W$_{2}$OF$_{8}$ (C2/m, monoclinic), +3.6% biaxial strain in the (001) plane
functional: r2SCAN+rVV10
lowest optical phonon frequency at Γ (imaginary shown as negative): 21.43 1/cm

PdNb (Pmma, orthorhombic)
functional: rMS-RPBEl
electronic density of states near the Fermi level (within about 0.2 eV): 0.929 states/eV per atom
mean carrier speed at the Fermi energy: 3.778 10⁵ m/s

HfSe$_{2}$I$_{2}$ (C2/m, monoclinic)
functional: r2SCAN+D3(BJ)
average volume per atom: 32 Å^3/atom

HfSnPt2Se8 (P2/m)
functional: MACE-MPA-0+D3(BJ) (machine-learned potential)
bulk modulus B: 47 GPa

C40 chromium disilicide
functional: r2SCAN meta-GGA
calculated smallest valence-to-conduction band gap at the same k-point: 0.787 eV
experiment: smallest direct gap = 0.67 eV (optical absorption)

Pb$_{2}$CoI$_{6}$ (C2/m, monoclinic)
functional: r2SCAN+rVV10
remark: without LO-TO splitting
highest-frequency Γ mode without LO–TO splitting: 150 1/cm

Cd$_{2}$MgTe$_{3}$ (P-3m1, trigonal)
functional: WC
electronic density of states near the Fermi level (within about 0.2 eV): 0.357 states/eV per atom

TiSiC$_{2}$ (Pmn2$_{1}$, orthorhombic)
functional: PET-MAD-S 1.6 (machine-learned potential)
E$_{form}$: -0.2 eV/atom

Al$_{4}$NAs$_{3}$ (Amm2, orthorhombic), +3% biaxial strain in the (010) plane, other dimensions held
functional: HSE06 hybrid DFT
E$_{strained}$ − E$_{unstrained}$: 20.16 meV/atom
average in-plane stress (tensile positive): 5.275 GPa

IrV$_{6}$Ge (Pm-3, cubic)
functional: r2SCAN meta-GGA
intrinsic resistivity at 300 K: 99 μΩ-cm

BeBa$_{2}$N$_{2}$ (I4/mmm, tetragonal), +0.75% uniaxial strain along [100]
functional: DD-RSH-CAM+SOC
calculated VBM–CBM gap: 2.0 eV

ZrCrCN (R3m, rhombohedral)
functional: PET-OMat-S (machine-learned potential)
remark: not the ground state
elastic stiffness coefficient c$_{44}$: 136.5 GPa
VRH Poisson's ratio: 0.257
aggregate compressional wave velocity V$_{P}$: 7.935 km/s
shear sound speed (polycrystalline): 4.537 km/s
θ$_{D}$ from elastic constants: 679.5 K